We ran r²SCAN+rVV10 on C4H3FeO4P in Cc, No. 9 (remark: doubtful) and found that its electron effective mass is 3.71 m_e.

We ran vdW-DF3-opt2 on C3H20N4O10 in Fmm2, No. 42 (external pressure of 2 GPa) and found that its electron effective mass is 0.67 m_e.

When As2CdNa4 in R-3m, No. 166 ((0001)-plane biaxial strain: -1.2%) is calculated with TASK, the electron effective mass is 0.26 m_e.

When Br2ClCs3 in P-3m1, No. 164 is calculated with PBEsol, the electron effective mass is 0.38 m_e.

We ran LDA on CdMnTe2 in Cm, No. 8 and found that its electron effective mass is 0.15 m_e.

We ran r2SCAN on Bi2O6W in Aea2, No. 41 ((100)-plane biaxial strain: -2%) (remark: doubtful) and found that its electron effective mass is 1.69 m_e.

We ran HSE06 on brannerite-type ZnV2O6 in C2/m (+2% uniaxial strain along [001]) (remark: doubtful) and found that its electron effective mass is 1.76 m_e.

When At6Cs2Te in I4/m, No. 87 (same cell size and shape as Rb2TeAt6) is calculated with OFR2, the electron effective mass is 0.26 m_e.

We ran PBEsol on BeCd3Mg2Te6 in P3m1, No. 156 (-1.5% equibiaxial strain in (0001), other strain components zero) and found that its electron effective mass is 0.12 m_e.

We ran mBJ on AgAuCdO2 in C2/c, No. 15 and found that its electron effective mass is 1.00 m_e.

We ran AK13 on MgHg2Zn2Te5 in C222 and found that its electron effective mass is 0.15 m_e.

When CdP2Sn chalcopyrite ((100)-plane biaxial strain: +2%) is calculated with PBEsol (remark: doubtful: the gap is so narrow that the bands may be inverted), the electron effective mass is 0.03 m_e. Experiment gives unstrained CdP2Sn (I-42d) an electron mass of 0.035 m_e (density-of-states).

When AgLiMoO4 in I-4, No. 82 is calculated with r2SCAN, the electron effective mass is 0.93 m_e.

When Br4Ge in I-42m, No. 121 (external pressure of 4.5 GPa) is calculated with LDA, the electron effective mass is 0.74 m_e.

When ZrGeO4 in I41/a is calculated with PBEsol, the electron effective mass is 0.86 m_e.

We ran LAK on C18H10Cl2O2S2 in P-1, No. 2 (-2.4% axial strain in the [100] direction) (remark: doubtful) and found that its electron effective mass is 6.50 m_e.

When BaIn2O4 in P21/m, No. 11 ((100)-plane biaxial strain: +1.6%) is calculated with PBEsol, the electron effective mass is 0.32 m_e.

When GaInSe3TeZn in P1, No. 1 is calculated with PBEsol+D3(BJ), the electron effective mass is 0.13 m_e.

When GeO2 in I41/amd is calculated with LDA, the electron effective mass is 0.26 m_e.

We ran vdW-DF on FOSc in Pmmn, No. 59 (remark: doubtful) and found that its electron effective mass is 1.94 m_e.

When Br5ClGeRb2 in I4mm, No. 107 is calculated with MGGAC, the electron effective mass is 0.52 m_e.

When K2Al2S3Te in C2 is calculated with PBEsol, the electron effective mass is 0.29 m_e.

When InGa4P2As3 in Imm2 (-4.5% biaxial strain in the (001) plane, other dimensions held) is calculated with r2SCAN, the electron effective mass is 0.33 m_e.

When Bi2KNbS6 in C2/m, No. 12 is calculated with PBEsol, the electron effective mass is 0.95 m_e.